DFT results

Crystal; Space group; System; Method; Result
BiInS3; Pnma, #62; (001)-oriented surface; r2SCAN+rVV10; E_surf 0.27 J/m²
Tl3BO3; P6_3/m, #176; -; r2SCAN+rVV10; total magnetic moment per atom 0.00 μ_B/atom
ordered In0.125Al0.875As; F-43m, #216; -; r2SCAN+rVV10; "maximum directional lattice thermal conductivity at 300 K from the Boltzmann transport equation with r2SCAN 35.88 W m⁻¹ K⁻¹; ΔκL/κL from natural to isotopically pure composition (r2SCAN+vdW, 300 K) 0.23 %"
Ti3ZnO; Cmcm; -; phonons alone in PBEsol, at 300 K; 300 K mean free path of conduction electrons 2.9 nm